Calculated properties

At the DFT-PBEsol level, neutral antisite Li on the Ta sublattice (LiTa) in rhombohedral Li2TaNbO6 [R3, no. 146] (40-atom host supercell) shows a net spin moment of the cell of 4 μB and a largest spin moment on one atom of 0.822 μB.
At the DFT-r2SCAN level, a Co-on-Fe substitution (CoFe) in monoclinic NaFeO2 [C2/m, no. 12] (sublattice concentration 1/8) (remark: doubtful: the run may have ended in a false, metastable or unconverged electronic or spin state) shows a net spin moment of the cell of 1 μB.